First-principles data

4H-silicon carbide, C–Cl defect pair (C(Si)–Cl(C))
functional: r²SCAN
remark: C_Si–Cl_C can rearrange into a lower defect
(2+/3+) level relative to the valence band maximum: 0.53 eV
(+/2+) level relative to the valence band maximum: 1.59 eV
(0/+) level relative to the valence band maximum: 2.15 eV

ordered Cd0.8Zn0.2S (R3m), S-on-Cd antisite defect (S(Cd)), site 3a at 0 0 0.2
functional: HSE
(2-/-) level relative to the valence band maximum: 2.02 eV
(2-/-) level's depth below the conduction band minimum: 0.18 eV

2H-molybdenum(IV) sulfide, P–Ta defect pair (P(S)–Ta(Mo))
functional: HSE
spin magnetic moment in the 0 charge state: 0 Bohr magnetons
spin magnetic moment in the -1 charge state: 1 Bohr magnetons
spin magnetic moment in the -2 charge state: 0 Bohr magnetons

LaOS (Cmce), (110)-oriented surface, terminated by La over S
functional: r²SCAN
outward displacement of the outermost La atoms relative to the slab centre: -0.29 angstrom

InPt2Sc2 (P4/mbm), (100)-oriented surface, terminated by In over Pt and, on the other side, terminated by Pt over Sc
functional: r²SCAN
average surface energy: 1.47 J m⁻²
mean direction-averaged surface stress (tensile positive): 1.4 N/m

rhombohedral alite (tricalcium silicate), Al dopant on a Si site (Al(Si)), site 3a at 0 0 0.66
functional: r2SCAN with HSE06 band edges
remark: further charges may be stable; The perfect crystal gains by a distortion that a defect or a carrier set off in another calculation, so it is probably unstable at 0 K, and these numbers are for the undistorted form
(-/0) level relative to the valence band maximum: 1.41 eV
(-/0) level's depth below the conduction band minimum: 3.41 eV

wurtzite gallium(III) nitride (P6_3mc), Ni dopant on a Ga site (Ni(Ga))
functional: HSE
ZPL energy for hole capture by the -1 charge state: 1.72 eV
Franck–Condon shift for hole capture at charge -1: 0.50 eV
average phonon energy ⟨ħω⟩ for hole trapping at a defect of charge -1: 71 meV
lower bound on the HR factor for hole capture at charge -1: 7.0
classical hole capture barrier from the configuration coordinate diagram (initial charge -1): 0.76 eV
vertical emission energy for radiative hole capture by the -1 state: 1.23 eV

GaZn2CuTe4 (I-42m), neutral missing Cu atom (v(Cu)), Cu-rich
functional: r2SCAN+rVV10
ΔE_f: 0.37 eV

Zn4O9As2 (P2_1/c), Zn self-interstitial (Zn(i)), in the growth that favours it most
functional: r2SCAN with HSE06 band edges
remark: further charges may be stable
E_f(q = +2, E_F = E_VBM): -3.69 eV

wolframite-type scandium tantalate, N dopant on an O site (N(O)), site 4g at 0.28 0.39 0.06
functional: HSE
E_ZPL (electron capture, initial charge 0): 3.65 eV
Franck–Condon shift for electron capture at charge 0: 1.25 eV
mean phonon energy ħω for electron capture at q = 0: 59 meV
lower limit of the Huang-Rhys parameter for electron capture at q = 0: 21.2
classical electron capture barrier ΔE_b (initial charge 0): 1.15 eV
free-to-bound emission peak (radiative electron capture, initial q = 0): 2.40 eV

Sr5Co2N4 (P4/ncc), (100) surface, ending in half a plane of Sr over SrN, from the bulk band edges
functional: HSE
ionization energy: 3.52 eV

ScKGe2Br8 (P-1)
functional: r2SCAN+rVV10
mean atomic volume: 31.0 Å^3/atom